DFT results

An O interstitial (O<sub>i</sub>) in Bi<sub>3</sub>SbTe<sub>6</sub> in R-3m, no. 166 (an ordered alloy) was studied in r2SCAN+rVV10, where its Bader charge of the O atom in charge state 0 equals -1.23 e and its Bader charge of the O atom in charge state -2 equals -1.25 e.